Calculated properties

## 2H-tungsten diselenide, substitutional P impurity at the Se site complexed with a substitutional O impurity at the Se site, 2H, lattice fixed at experiment, q = 0, C1
RPBE results
average O–W bond length over 3 bonds to the defect O: 2.082 Å
average P–W bond length over 3 bonds to the defect P: 2.428 Å